Calculated properties

With ωB97X-D3(BJ), we obtain for the transition state for conversion of Ta(OH)3I2 and H2O into Ta(OH)4I and HI by homogeneous vapor-phase protonolysis (singlet path, step 1 of 2) a H-I distance (bond that the reaction forms) of 2.27 Å and a H-I Mayer bond order (bond that the reaction forms) of 0.24.

With ωB97X-D3(BJ), we obtain for the transition state for conversion of TaI5 and H2O2 into Ta(OOH)I4 and HI by homogeneous vapor-phase protonolysis (singlet path) a H-I distance (forming bond) of 1.75 Å and a H-I Mayer bond order (forming bond) of 0.68.

Calculations on the Ta(NH2)3I2···NH3 precursor complex on the gas-phase protolysis pathway to Ta(NH2)4I + HI (singlet) with ωB97X-D3(BJ) yield a H-I distance (bond that the reaction forms) of 2.91 Å and a H-I Mayer bond order (bond that the reaction forms) of 0.00.